DFT results

Calculations on Pu2RuPt3Si4 (P-4m2) with r2SCAN yield a mean Bader atomic volume of plutonium of 19.5 Å³, a mean Bader atomic volume of ruthenium of 18.5 Å³, a mean Bader atomic volume of platinum of 22.9 Å³ and a mean Bader atomic volume of silicon of 11.4 Å³.
With r2SCAN+rVV10, we obtain for C13H8Br3CuN2O (Pc) a mean Bader atomic volume of nitrogen of 14.9 Å³, a mean Bader atomic volume of hydrogen of 5.6 Å³, a mean Bader atomic volume of copper of 17.6 Å³, a mean Bader atomic volume of carbon of 9.6 Å³, a mean Bader atomic volume of oxygen of 13.7 Å³ and a mean Bader atomic volume of bromine of 35.1 Å³.